crystal; symmetry; system; functional; remark; result; measured
6H-ZnS; -; -; CAM-B3LYP; -; "calculated widest gap near the Fermi level 6.040 eV; calculated gap between filled and empty levels 6.040 eV"; band gap = 3.84 eV (6H)
Co3RuNi4Si4; Pm, No. 6; -; GGA-PBEsol; -; energy of formation -0.55 eV/atom; -
Na2ScCrSe4; P2/m, No. 10; neutral vacancy on the Na sublattice (VNa) (site 1 of 2), 32-atom cell; SOGGA11; doubtful: the moment doesn't fit the electron count, so bands are partly filled on this k-mesh; "calculated widest gap near the Fermi level 0.727 eV; calculated gap between filled and empty levels 0.000 eV"; -
Ga3NPSb(010) slab; Cm, No. 8; 5.6 Å film; HISS; -; calculated smallest direct gap 1.612 eV; -
CaIrSn; P31m, No. 157; In incorporated on the Sn sublattice (InSn), 1 in 9; r²SCAN; -; density of states within about 0.4 eV of the Fermi level 0.466 states/eV per atom; -
AgIn3P2Te2; P-4m2, No. 115; -; HSE06; -; "calculated widest gap near the Fermi level 0.725 eV; calculated gap between filled and empty levels 0.725 eV"; -
V15Co; Cmmm, No. 65; neutral vacancy on the vanadium sublattice (v_V) (site 3 of 7), 32-atom cell, Co-rich; PET-OMat-S (machine-learned potential); -; defect formation energy 2.17 eV; -
Hf2N2Se(100) slab; Immm, No. 71; 12.4 Å film; HSE06; -; surface energy 1.73 J/m2; -
cubic perovskite BaZrO3; -; Na incorporated on the Zr sublattice (NaZr), 1 in 8; GGA-PBEsol; doubtful: the moment doesn't fit the electron count, so bands are partly filled on this k-mesh; "net spin moment of the cell 2.398 μB; largest spin moment on one atom 0.318 μB"; -
Nb2Ir2In; P4/mbm, No. 127; Sn incorporated on the In sublattice (SnIn), 1 in 6; r²SCAN+D3(BJ); -; density of states within about 0.4 eV of the Fermi level 0.482 states/eV per atom; -
Ga2Al4AsSb5; C2, No. 5; -; r²SCAN; -; "lattice constant a 6.085 Å; lattice constant b 18.23 Å; lattice constant c 6.085 Å"; -
FeCoPtNi; I-4m2; neutral Co vacancy, 32-atom cell, from the pure elements; SevenNet-l3i5 (machine-learned potential); -; defect formation energy 0.57 eV; -
Li2Mg3CdSc2Te8; C2, No. 5; -; LDA; -; mean electron mass 0.61 m_e; -
Ti3MoRh2(110) slab; P4/mmm, No. 123; 6.6 Å film; GGA-PBEsol; -; work function 4.45 eV; -
Nb3Co; Pm-3n, No. 223; neutral vacancy on the Co sublattice (VCo), 32-atom cell; r²SCAN; -; "mean outward shift of the defect site's first shell of neighbours 0.027 Å; largest shift of a host atom 0.029 Å"; -
LaRu2Zn2C; P4/mmm, No. 123; neutral vacancy on the C sublattice (VC), 24-atom cell; r²SCAN; -; "mean outward shift of the defect site's first shell of neighbours 0.127 Å; largest shift of a host atom 0.127 Å"; -
In2TaNbO8; P2, No. 3; -; r²SCAN; -; calculated band gap 3.90 eV; -
La3Ta2N6; -; (101) film, about 12 Å thick; HSE06; -; calculated band gap 0.00 eV; -
Hf4NbC5; I4/m; -; HSE06; doubtful: it includes the strain energy of another functional's geometry; energy of formation -1.00 eV/atom; -
rock-salt ZrN; -; -; rev-vdW-DF2; -; density of states within about 0.4 eV of the Fermi level 0.316 states/eV per atom; -
In2STe2(100) slab; Imm2, No. 44; 8.7 Å film; r²SCAN; -; surface energy 0.32 J/m2; -
KPrTe2; R-3m, No. 166; -; r²SCAN; -; net moment 0.50 μB/atom; -
Ni8SnAs2; P-1, No. 2; -; MS-PBEl; doubtful: it includes the strain energy of another functional's geometry; energy of formation -0.21 eV/atom; -
ZrNiSi2; Cmcm; Cu substituting for Ni, 1 in 8; BLYP; doubtful: it includes the strain energy of another functional's geometry; substitution energy 1.43 eV; -